* Co3PdSi4 (R3): GFN1-xTB (tight binding) polycrystalline shear modulus in the Voigt-Reuss-Hill approximation 54.80 GPa, polycrystalline Young's modulus (Hill) 147.8 GPa, stiffness matrix element C11 243.0 GPa, stiffness matrix element C12 135.7 GPa, stiffness matrix element C13 125.9 GPa, stiffness matrix element C33 210.5 GPa
* tetragonal CdLi2SiTe4 (I-4): r²SCAN polycrystalline shear modulus in the Voigt-Reuss-Hill approximation 11.84 GPa, polycrystalline Young's modulus (Hill) 31.09 GPa, stiffness matrix element C11 38.51 GPa, stiffness matrix element C12 18.91 GPa, stiffness matrix element C13 24.10 GPa